Computed values

According to DFT-r2SCAN, monoclinic Ba₂GeO₄ in P2₁/c has a compression modulus of 70 GPa.